Task: estimate the r2SCAN with semicore states result for the 96 O atoms in low-density a-InGaZnO4 (ρ = 5.53 g/cm³) (undefected host, quenched structure no. 4) (remark: such values missed their lab check; a learned potential made the glass).
Answer: avg. ¹⁷O QCC magnitude (C_Q, all sites) 4.01 MHz, mean oxygen-17 quadrupolar coupling magnitude C_Q for the 60 atoms with 3 metal nearest neighbours 4.80 MHz and mean oxygen-17 quadrupolar coupling magnitude C_Q for the 33 atoms with 4 metal nearest neighbours 2.63 MHz

Task: estimate the BEEF-vdW on rev-vdW-DF2 geometries result for an ordered monolayer of the thiol C12H23F3S (R-SH → RS* + H*, R = 12,12,12-trifluorododecyl, H* on a surface anion) on bare (001)-oriented monoclinic HfO2 surface (molecules packed at 3.79 per nm², 1 to a cell) (remark: not checked against measurements).
Answer: per-molecule reaction energy ΔEr (from the uncoated surface and gaseous reactant, ΔEr < 0 favorable) -1.54 eV

Task: estimate the transition-state theory on rev-vdW-DF2//r2SCAN+rVV10 result for the reaction WF5* + H2 → WHF4* + HF on amorphous SiO2 with 4.1 OH per nm², carrying the product of O-H* + WF6 → O-WF5* + HF (1.45 nm² surface unit cell, gas-phase pressure of 10 Pa) (remark: not checked against measurements; one patch of a glass that a learned potential made; the reference surface relaxed to a lower form; the slab has a lower form).
Answer: Arrhenius activation energy of the reaction from the adsorbed state at 250 °C 1.66 eV, log10 of the rate constant from the adsorbed state in s⁻¹ at 250 °C -6.2, log10(k_rev/s⁻¹) at 250 °C 10.4 and base-10 logarithm of the reactive sticking coefficient, 250 °C -19.2

Task: estimate the rev-vdW-DF2 result for the band of the Si-H stretch of SiH bonded to Ge (one mode per cell) at the reacting site after the step SiH2Cl* → SiH* + HCl(g) (at two bonded surface atoms (Ge-SiH2Cl and Ge-H)) on Si(110) covered with hydrogen except at the reacting site (1.3 nm² supercell) (remark: not checked against measurements; the product may have lower forms).
Answer: out-of-plane IR intensity per cell 6.3 km/mol